Calculated properties

## bare rutile TiO2(110), surface O atom (bonded to 2 Ti, and to Si of the adsorbate; 0.1 Å above the adsorbate-free surface's top heavy atom) beside reacted SiMe3Cl (split into C3H9Si (on O) and Cl (on Ti)), coverage 0.87 per nm²
r2SCAN+rVV10 results
remark: other products may be lower
interatomic distance between bonded O and Ti atoms: 2.02 Å
oxygen–silicon bond distance to the adsorbate: 1.70 Å